Calculated properties

When CHCHCHCHC adsorbed on the Si-terminated (112) surface of tetragonal MoSi2 is calculated with rev-vdW-DF2 (remark: the surface itself rearranges), the minimum bond length from adsorbed-species carbon to surface silicon is 1.87 angstrom, the minimum bond length from adsorbed-species carbon to surface molybdenum is 2.29 angstrom, the largest C-C bond length inside the adsorbate is 1.55 angstrom and the maximum C–H bond distance in the adsorbate is 1.11 angstrom.
When CCHCHCHC adsorbed on Si-terminated C49-TiSi2(021) (axes a < c < b) is calculated with rev-vdW-DF2, the minimum bond length from adsorbed-species carbon to surface silicon is 1.85 angstrom, the minimum bond length from adsorbed-species carbon to surface titanium is 2.25 angstrom, the largest C-C bond length inside the adsorbate is 1.49 angstrom and the maximum C–H bond distance in the adsorbate is 1.10 angstrom.
We ran rev-vdW-DF2 on C2H5(ads) on the mixed Ni–Si termination of NiSi(010) (unit cell edges b < a < c) and found that its minimum bond length from adsorbed-species carbon to surface silicon is 1.91 angstrom, its d(C–H) in the adsorbate is 1.10 angstrom and its d(C–C) in the adsorbate is 1.53 angstrom.
When CH2NCH adsorbate on TaSi2(10-12), Si-terminated is calculated with rev-vdW-DF2 (remark: the surface itself rearranges), the minimum bond length from adsorbed-species carbon to surface silicon is 1.88 angstrom, the minimum bond length from adsorbed-species carbon to surface tantalum is 2.31 angstrom, the minimum bond length from adsorbed-species nitrogen to surface tantalum is 2.23 angstrom, the maximum C–H bond distance in the adsorbate is 1.11 angstrom and the maximum C–N bond distance in the adsorbate is 1.49 angstrom.
When CH2NC adsorbate on CoSi2(111), Si-terminated is calculated with rev-vdW-DF2, the minimum bond length from adsorbed-species carbon to surface silicon is 1.88 angstrom, the minimum bond length from adsorbed-species carbon to surface cobalt is 1.95 angstrom, the maximum C–N bond distance in the adsorbate is 1.45 angstrom and the d(C–H) in the adsorbate is 1.10 angstrom.